DFT results

## InMgSe₂ in I4̄, #82
r²SCAN+rVV10 results
mass density: 4.11 g/cm3
energy relative to competing phases: 212 meV atom⁻¹
cohesive energy: 3.31 eV per atom

## PdTlRb₂Cl₅ in P4/nmm, #129
r2SCAN meta-GGA results
mass density: 3.99 g/cm3
energy relative to competing phases: 38 meV atom⁻¹
cohesive energy: 3.07 eV per atom

## LiCN in P6₃mc, #186
r2SCAN meta-GGA results
mass density: 1.28 g/cm3
cohesive energy: 4.98 eV per atom
experimental value: LiCN (orthorhombic, Pnma): density = 1.0755 g/cm³

## Ag4Sn3Se5 in C2
DFT (PBE) results
mass density: 6.52 g/cm3
energy relative to competing phases: 35 meV atom⁻¹
cohesive energy: 2.96 eV per atom

## PdRb₂S₂ in Immm, #71
optB86b-vdW results
mass density: 4.38 g/cm3
energy relative to competing phases: -68 meV atom⁻¹

## AlRh₂Li in Fm3̄m, #225
r2SCAN meta-GGA results
mass density: 7.87 g/cm3
energy relative to competing phases: 29 meV atom⁻¹
cohesive energy: 4.70 eV per atom
density of states at the Fermi level: 0.49 per eV per atom

## perovskite CrDyO₃
DFT (PBE) results
mass density: 7.87 g/cm3
energy relative to competing phases: -32 meV atom⁻¹
experimental value: density = 7850 kg/m³

## VMn₂Br₆ in Pnnm, #58
r²SCAN+U+rVV10 results
mass density: 4.56 g/cm3
energy relative to competing phases: 50 meV atom⁻¹

## BeIrZr in P6̄2m, #189
r2SCAN meta-GGA results
mass density: 10.41 g/cm3
cohesive energy: 6.19 eV per atom
density of states at the Fermi level: 0.791 per eV per atom

## LaLiGe in P6₃/mmc, #194
r2SCAN meta-GGA results
mass density: 5.12 g/cm3
cohesive energy: 3.90 eV per atom
density of states at the Fermi level: 0.11 per eV per atom

## Ta5W2B12 in Immm
DFT (PBE) results
mass density: 12.92 g/cm3
cohesive energy: 7.57 eV per atom
density of states at the Fermi level: 0.30 per eV per atom

## Cr2OF5 in I-4m2
r²SCAN+U results
mass density: 2.81 g/cm3
energy relative to competing phases: 73 meV atom⁻¹

## Pt₂Co₂V in P4/m, #83
r2SCAN meta-GGA results
mass density: 14.04 g/cm3
cohesive energy: 5.39 eV per atom
density of states at the Fermi level: 0.812 per eV per atom

## Au₆Cs₄S₅ in P31m, #157
DFT (PBE) results
mass density: 5.72 g/cm3
energy relative to competing phases: -13 meV atom⁻¹
cohesive energy: 3.13 eV per atom

## cubic perovskite HgCsF₃
r2SCAN meta-GGA results
mass density: 6.72 g/cm3
energy relative to competing phases: -21 meV atom⁻¹
cohesive energy: 2.96 eV per atom

## Mg₃ErLiO₅ in Imm2, #44
r2SCAN meta-GGA results
mass density: 5.29 g/cm3
energy relative to competing phases: 60 meV atom⁻¹